Computed values

1. ZrYTe2 (space group P-3m1): r²SCAN+rVV10 first-step magnesium uptake by weight of starting material 1.7 %
2. TmNi2RuBe2 (space group Cmmm): DFT (r2SCAN) first-step magnesium uptake by weight of starting material 2.2 %